compound  symmetry  method  result
Ag₄PtSc₅  #123  r²SCAN  energy width ΔE of the hyperbolic window 0.00 eV; avg. Im ε_inter for λ from 800 to 2500 nm 15
CuPd₅Ti₂  #139  r²SCAN  absorption cross section per unit volume of a small sphere in water from 400 to 700 nm 9.3 μm²/μm³; absorption cross section per unit volume of a small sphere in water from 700 to 1350 nm 2.2 μm²/μm³
Au₃IrNb₁₂  #47  r²SCAN  Nb-4d N(E_F) per eV per Nb atom 1.41; Ir-5d N(E_F) per eV per Ir atom 0.42; Au-5d N(E_F) per eV per Au atom 0.31
Mg4PtAu  P4/mmm  r²SCAN  reflectance trough wavelength 550 nm; reflectivity at the dip 73 %
BaAg2Ga  P63/mmc  r²SCAN  electric field gradient V_zz at Ga 5.03 ×10²¹ V/m²; electric field gradient asymmetry η at the gallium nucleus 0.00; size of the Ga NMR quadrupolar coupling C_Q 20.8 MHz; highest pure quadrupole resonance frequency of gallium 10.4 MHz
CuGeNi₃  #63  r²SCAN  average Ni Bader charge -0.07 e; average Cu Bader charge 0.06 e; average Ge Bader charge 0.14 e
AuNiV₆  #200  r²SCAN  electric field gradient V_zz at V 0.99 ×10²¹ V/m²; electric field gradient asymmetry η at the vanadium nucleus 0.09; size of the V NMR quadrupolar coupling C_Q 1.25 MHz; highest pure quadrupole resonance frequency of vanadium 0.268 MHz; electric field gradient V_zz at Ni -0.14 ×10²¹ V/m²; electric field gradient asymmetry η at the nickel nucleus 0.00
K3Na(SeO3)2  P-3m1  r²SCAN  ΔH_f -1.60 eV atom⁻¹